Within r²SCAN, BaGe₂MgPt [I4̄m2] is found to have a volume of 22.2 Å3/atom.
LaAs2P [Pm] was studied in r²SCAN, where its volume equals 23.8 Å3/atom.